First-principles data

Calculations on a C atom (in C3H9NSi; bonded to 3 H and Si) of the adsorbed product of the step O-SiMe2(NMe2)* + H → O-SiMe(NMe2)* + CH4 (earlier: SiMe2(NMe2)2 binds at O-H and loses NMe2 as HNMe2) on α-cristobalite SiO2(101) with 4.9 single silanols per nm² (coverage 0.61 per nm²) with HSE06 ΔSCF on r²SCAN+rVV10 geometries (remark: its lab check passed, but had no case like this; the product may have lower forms) yield a C 1s core-electron binding energy (CEBE) from the adsorbate-free substrate's vacuum level on a scale anchored to one measured line of 289.95 eV.